GdGe2MnRu in I-4m2
functional: MACE-MPA-0 (machine-learned potential)
remark: not the ground state
c44: 73.02 GPa
Poisson's ratio (Voigt–Reuss–Hill average): 0.305
longitudinal wave speed cL in a polycrystal: 4.853 km/s
polycrystalline transverse sound velocity: 2.569 km/s
elastic Debye temperature θD: 327.9 K

AlKSe2 in I4/mcm, biaxially strained by -1.2% in the (001) plane
functional: revTPSS
electron effective mass: 0.23 mₑ

Ba2Ag2Te2Se in C2/m
functional: OFR2
E_form: -1.2 eV atom⁻¹

LiNbO3-type ZnSnO3 in R3c, +1.5% biaxial strain in the (11-20) plane
functional: PBEsol+D3(BJ)
directionally averaged hole effective mass (harmonic mean): 2.400 mₑ

PSb2Sr3 in P-62m
functional: HSE06
calculated minimum vertical band gap: 1.440 eV

CrRuGa in P3m1
functional: PBEsol
remark: doubtful
E_form: -0.1 eV atom⁻¹

Zr4SnSe10 in C2/m
functional: SCAN+rVV10
remark: doubtful: it includes the strain energy of another functional's geometry
E_form: -1.3 eV atom⁻¹

CrFeH in Pmma, biaxially strained by +0.75% in the (100) plane
functional: LAK
calculated energy band gap: 0.0 eV

Cd6Ni in R-3m, in the NiAg6 lattice
functional: LDA
electronic density of states near the Fermi level (within about 0.2 eV): 0.223 states/eV per atom

Cl4Li2Mg in Cmmm
functional: PET-MAD-S 1.6+D3(BJ) (machine-learned potential)
remark: without LO-TO splitting
ω_max(Γ): 396 1/cm

Au4Sb4Sr in I4/m
functional: r²SCAN+SOC
remark: doubtful: it includes the strain energy of another functional's geometry
E_form: -0.3 eV atom⁻¹

Co3Fe7Ni3Pd in P4mm, under +3.6% shear between [001] and [100]
functional: PBEsol
magnetization M: 1.8 μB per atom